Simulation summary

antifluorite sodium selenide [No. 225], under biaxial strain of -1% in the (110) plane
functional: PBEsol
effective mass of electrons: 0.23 m0

GeSi3O8 [No. 150], (0001) biaxial strain, ε∥ = +2%, ε⊥ = 0
functional: PBEsol
strain energy Es: 2.221 meV/atom
half-trace of the in-plane stress tensor (compression negative): 1.274 GPa

Ag5CuIn2 [No. 25]
functional: PET-MAD-S 1.6 (machine-learned potential)
GH: 27.06 GPa
Hill Young's modulus EH: 73.16 GPa

GeBi3SbTe7 [No. 156], at p = 4 GPa
functional: GLLB-SC
effective mass of electrons: 0.06 m0

WNBr [P-6m2]
functional: rVV10
electronic density of states near the Fermi level (within about 0.2 eV): 0.821 states/eV per atom

molybdenum disulfide, two-dimensional crystal
functional: HSE06
remark: doubtful
WF: 6.02 eV

Ga2NP [R3m]
functional: LDA
E_form: -0.34 eV/atom

AgFeGa4Se8 [No. 5]
functional: PBE
electronic density of states near the Fermi level (within about 0.4 eV): 0.359 states/eV per atom
degree of spin polarisation around EF: -4.68 %
max. atomic spin moment ms: 3.224 Bohr magnetons

AgInAu2Sn [P3m1], +2.4% biaxial strain in the (10-10) plane
functional: PBE
unit cell dimension c: 6.269 Å
calculated density: 10.70 g/cc
avg. NN distance rNN: 2.829 Å
shortest Sn nearest-neighbour distance: 2.837 Å
largest Sn–ligand distance in the first coordination shell: 3.691 Å
strain perpendicular to the (10-10) plane: -3.583 %

ZrGeSi2O8 [No. 5], under biaxial strain of -4.5% in the (100) plane
functional: GLLB-SC
remark: doubtful
orientationally averaged effective hole mass (harmonic average): 3.754 m0

MgBi2TiO6 [R-3]
functional: SevenNet-0+D3(BJ) (machine-learned potential)
cell volume per atom: 12.3 Å^3/atom

CoPtCu [No. 156]
functional: PBE
remark: doubtful: it includes the strain energy of another functional's geometry
E_form: 0.05 eV/atom